- Ta2AlC (R3m), on the lattice of V2AlC: SCAN density of electronic states g(E) within roughly 0.2 eV on either side of the Fermi level 0.227 states/eV per atom, average vF 7.388 10⁵ m/s
- Al₂SSe₂ (Cc), +1% biaxial strain in the (010) plane: PET-MAD-S 1.6 (machine-learned potential) energy difference ΔE with respect to the unstrained lattice 1.097 meV per atom, average in-plane normal stress (+ tensile, − compressive) 0.721 GPa
- anti-ReO3 copper nitride, -1.5% uniaxial strain along [111]: MACE-MPA-0 (machine-learned potential) energy difference ΔE with respect to the unstrained lattice 0.502 meV per atom, σ (uniaxial, tension positive) -0.730 GPa
- BaCaAuSb (F-43m): PET-OMAD-S (machine-learned potential) (remark: without LO-TO splitting) top zone-centre optical mode 132 1/cm